Computed values

Lu3Ni2O6 (I4/mmm), on the lattice of La3Ni2O6 by vdW-DF-cx -> density of states within about 0.4 eV of the Fermi energy 0.345 states/eV per atom
cubic RhPb2 (Fm-3m, no. 225) by LDA (VWN) (remark: doubtful) -> density of states within about 0.4 eV of the Fermi energy 0.573 states/eV per atom
HfMoSn2S8 (C2/m), at 2 GPa by vdW-DF3-opt2 -> density of states within about 0.4 eV of the Fermi energy 0.447 states/eV per atom
monoclinic AgAl5 (C2/m, no. 12) by rev-vdW-DF2 -> density of states within about 0.4 eV of the Fermi energy 0.370 states/eV per atom
orthorhombic Zr3NiN (Cmcm, no. 63) by HSE06 -> density of states within about 0.4 eV of the Fermi energy 0.409 states/eV per atom
monoclinic Ti10CdIn (C2/m, no. 12) by SCAN -> density of states within about 0.4 eV of the Fermi energy 1.241 states/eV per atom
monoclinic ZrIr2Co (C2/m, no. 12) by r2SCAN (remark: doubtful: the cells may be in different spin or electronic states, so their differences needn't come from the stated change) -> density of states within about 0.4 eV of the Fermi energy 0.875 states/eV per atom
trigonal ordered PtSe1.2Te0.8 (P3m1, no. 156), at 0.5 GPa by optB88-vdW -> density of states within about 0.4 eV of the Fermi energy 0.334 states/eV per atom
cubic MgZnIn (F-43m, no. 216) by HSE12s -> density of states within about 0.4 eV of the Fermi energy 0.327 states/eV per atom
monoclinic HfZrCo2Cd (C2, no. 5) by PBEsol -> density of states within about 0.4 eV of the Fermi energy 0.898 states/eV per atom, Γ-point frequency of the computational cell's topmost phonon branch 259.8 1/cm
cubic IrO2 (Pa-3, no. 205) by PBEsol -> density of states within about 0.4 eV of the Fermi energy 0.612 states/eV per atom
orthorhombic Ta6Ni3Pt (Amm2, no. 38) by PBEsol (remark: doubtful: it relaxed to a cell whose proportions differ from the given one's by over 8%) -> density of states within about 0.4 eV of the Fermi energy 0.803 states/eV per atom, Γ-point frequency of the computational cell's topmost phonon branch 208.8 1/cm, enthalpy of mixing ΔH_mix from the I4/mmm end members Ta3Ni2 and Ta3Pt2 -0.421 meV per atom
trigonal HfW3S6Te2 (P3m1, no. 156) by rVV10 -> density of states within about 0.4 eV of the Fermi energy 0.191 states/eV per atom, VRH shear modulus G 28.59 GPa, Young's modulus E in the Hill approximation 72.41 GPa, C11 166.0 GPa, C12 48.97 GPa, C13 12.85 GPa
AgAl4Si (I41/amd) by HSE06 -> density of states within about 0.4 eV of the Fermi energy 0.260 states/eV per atom
trigonal SnAs4Se7 (P-3m1, no. 164), on the lattice of SnSb4Se7 by r²SCAN+rVV10 -> density of states within about 0.4 eV of the Fermi energy 0.265 states/eV per atom
trigonal HfTaNbC3 (P-3m1, no. 164) by MS-B86bl -> density of states within about 0.4 eV of the Fermi energy 0.295 states/eV per atom
tetragonal CeCo2P2 (I4/mmm, no. 139) by PBEsol+SOC -> density of states within about 0.4 eV of the Fermi energy 1.310 states/eV per atom, maximum atom-resolved spin moment 0.637 Bohr magnetons, largest absolute orbital contribution to an atom's magnetic moment 0.082 Bohr magnetons
RhPdZnGa (Cmm2) by r2SCAN -> density of states within about 0.4 eV of the Fermi energy 0.325 states/eV per atom
orthorhombic ordered Hf0.5Ti0.5NiW (Imm2, no. 44) by MS1 -> density of states within about 0.4 eV of the Fermi energy 1.127 states/eV per atom
orthorhombic Mg3Y6Cu2Ni (Cmmm, no. 65), +1% biaxial strain in the (010) plane, other dimensions held by optB88-vdW -> density of states within about 0.4 eV of the Fermi energy 0.864 states/eV per atom
orthorhombic LaNi4Ge (Cmmm, no. 65) by r2SCAN -> density of states within about 0.4 eV of the Fermi energy 0.626 states/eV per atom
trigonal Hf2Ti3NbN6 (P-3m1, no. 164) by r2SCAN -> density of states within about 0.4 eV of the Fermi energy 0.405 states/eV per atom
VMoSiGe3 (Cm) by r2SCAN -> density of states within about 0.4 eV of the Fermi energy 0.350 states/eV per atom, Γ-point frequency of the computational cell's topmost phonon branch 338.1 1/cm, enthalpy of mixing ΔH_mix from the C2/m end members VMoSi4 and VMoGe4 19.55 meV per atom
monoclinic ordered Ti2Mo0.5W0.5Al3 (C2/m, no. 12), -0.8% uniaxial strain along [010] by SCAN+rVV10 -> density of states within about 0.4 eV of the Fermi energy 0.597 states/eV per atom
rhombohedral Hf2PdTe6 (R-3, no. 148) by BEEF-vdW -> density of states within about 0.4 eV of the Fermi energy 0.530 states/eV per atom
La2CuAuZn4Sn2 (Amm2) by HISS -> density of states within about 0.4 eV of the Fermi energy 0.320 states/eV per atom
hexagonal WVMo2S8 (P-6m2, no. 187), on the lattice of WHfMo2S8 by HSE06+D3(BJ) -> density of states within about 0.4 eV of the Fermi energy 0.040 states/eV per atom, spin polarization near the Fermi level 33.34 %, maximum atom-resolved spin moment 1.101 Bohr magnetons
InGaSb (P63/mmc) by TM -> density of states within about 0.4 eV of the Fermi energy 0.356 states/eV per atom
NiSi2 (Fm-3m) by vdW-DF-cx -> density of states within about 0.4 eV of the Fermi energy 0.272 states/eV per atom
rhombohedral Ti4ZrV3C4 (R3m, no. 160) by AM05 -> density of states within about 0.4 eV of the Fermi energy 0.808 states/eV per atom
trigonal HfSSe (P3m1, no. 156), on the lattice of MoSSe by rVV10 -> density of states within about 0.4 eV of the Fermi energy 0.524 states/eV per atom
monoclinic ordered Ba0.5Sr1.5Au2Sn (C2, no. 5) by PBEsol -> density of states within about 0.4 eV of the Fermi energy 0.373 states/eV per atom, VRH shear modulus G 22.24 GPa, Young's modulus E in the Hill approximation 58.52 GPa, Γ-point frequency of the computational cell's topmost phonon branch 134.9 1/cm, enthalpy of mixing ΔH_mix from the Immm end members Ba2Au2Sn and Sr2Au2Sn 5.347 meV per atom, Poisson's ratio (Hill) 0.316